Calculated properties

[DFT (PBE)] tetragonal Nb₄Ni₆Sn₅ intermetallic (I-4): density = 8.03 g/cm³, energy above competing phases = 10 meV/atom, cohesive energy = 5.05 eV/atom, states at Fermi level = 0.22 per eV per atom
[HSE06 hybrid DFT] tetragonal BaTiN₂ (barium titanium nitride) (P4/nmm): theoretical band gap = 1.72 eV
[r2SCAN+rVV10] tetragonal Cl₂MnO₂Sr₂ (I4/mmm): net moment = 0.00 μB/atom
[r2SCAN+rVV10] hexagonal As₂ClCuO₃ (P6mm): volume = 15.6 Å³/atom
[r2SCAN meta-GGA] SrLa2TaAs5 (P21/m): density = 7.03 g/cm³, energy above competing phases = 40 meV/atom, cohesive energy = 4.79 eV/atom, states at Fermi level = 0.31 per eV per atom
[DFT (PBE)] tetragonal ScGa intermetallic (I4₁/amd): net moment = 0.00 μB/atom
[r2SCAN+U fit to orders, Monte Carlo] FrFeF4 (P4/mmm): Néel temperature by the fit to orders = 191 K
[PBE linear response, Monte Carlo] cubic MnCo₃C (manganese cobalt carbide) (Pm-3m), transition: Curie: Curie temperature by linear response = 481 K
[r2SCAN meta-GGA] hexagonal ZrIrSn intermetallic (P-62c): net moment = 0.00 μB/atom
[r2SCAN+U] tetragonal K₃V₄F₁₃ (potassium vanadium fluoride) (I4/mmm): energy of formation = -3.09 eV/atom
[HSE06+D3] tetragonal BiCdClO₂ (P4mm): net moment = 0.00 μB/atom
[r2SCAN meta-GGA] tetragonal CaRu₂Ge₂ (calcium ruthenium germanide) (P4/nmm): volume = 18.0 Å³/atom
[r2SCAN+U] triclinic Cr₃VO₆ (chromium vanadium oxide) (P-1): largest atomic moment = 2.42 μB, magnetisation = 0.00 T, lead of parallel spins over the best other order = -28 meV per magnetic atom
[PBEsol against the same mixture] hexagonal ThOs₃B₂ (thorium osmium boride) (P6/mmm), compare: mixture: energy in PBEsol above the mixture of its competing phases = 32 meV per atom
[HSE06 hybrid DFT] trigonal Li₅Cu₃Re₈O₃₂ (lithium copper rhenium oxide) (P3): theoretical least direct gap = 3.31 eV, density = 2.06 g/cm³
[DFT (PBE)] Rh2Be17 (P-6m2): volume = 8.6 Å³/atom
[r2SCAN meta-GGA] Zr2MoB2 (P4/mbm): shear modulus = 128 GPa, Young's modulus = 316 GPa
[r2SCAN meta-GGA] rhombohedral GdAl₃ intermetallic (R-3m): volume = 19.6 Å³/atom
[r2SCAN+U] monoclinic CrMoO₄ (chromium molybdenum oxide) (Cm): largest atomic moment = 2.43 μB, magnetisation = 0.73 T, lead of parallel spins over the best other order = 14 meV per magnetic atom
[optB86b-vdW] orthorhombic antimony telluride iodide (SbTeI) (Pnma): density = 5.52 g/cm³; vs measured: density 5.96 g/cm³ (298 K, X-ray)
[r2SCAN meta-GGA] monoclinic Ti₅Sn₂S₁₂ (titanium tin sulfide) (C2/m): net moment = 0.00 μB/atom
[r2SCAN+rVV10] monoclinic ordered KW₁.₅Mo₁.₅Te₃ (Pm): volume = 26.5 Å³/atom
[r2SCAN+rVV10] orthorhombic KCu₂NbSe₄ (potassium copper niobium selenide) (Ama2): energy of formation = -0.84 eV/atom
[r2SCAN meta-GGA] rhombohedral lithium metaborate (LiBO₂) (R-3m): density = 3.39 g/cm³, energy above competing phases = 768 meV/atom, cohesive energy = 5.16 eV/atom; vs measured: LiBO2 (phase not stated): density 2.18 g/cm³ (298 K, monoclinic)
[r2SCAN meta-GGA] triclinic NbPdP₈ (niobium palladium phosphide) (P-1): volume = 19.4 Å³/atom
[DFT (PBE)] GdCoSi3 (I4mm): volume = 15.9 Å³/atom
[r2SCAN+D4] monoclinic hexasulfur monoxide (S₆O) (P2₁): density = 2.17 g/cm³, energy above competing phases = 102 meV/atom
[HSE06 hybrid DFT] trigonal sodium hexafluorophosphate (NaPF₆) (P312): theoretical band gap = 10.05 eV
[DD-r2SCANH] monoclinic B₄O₁₁P₂ (Cm): excess of the least direct gap over the band gap by DD-r2SCANH = 0.03 eV
[r2SCAN+rVV10] rhombohedral SrSnN₂ (strontium tin nitride) (R-3m): energy above competing phases = 55 meV/atom
[PET-OMAD, Reuss's bound at 300 K (on a structure that the potential relaxed and DFT didn't)] Y3Tc5NiSi6 (F222): Reuss bulk modulus at 300 K by a learned potential = 138 GPa
[r2SCAN+U] triclinic LiCo₂F₆ (lithium cobalt fluoride) (P1): net moment = 0.11 μB/atom